formula  symmetry  functional  result
AlBP2  P-4m2  PBEsol  highest zone-centre vibration of the computed cell 665.6 cm⁻¹
ScAl3N4  P-43m  PBEsol  highest zone-centre vibration of the computed cell 707.9 cm⁻¹; energy of mixing from AlN and ScN in the F-43m structure 79.40 meV/atom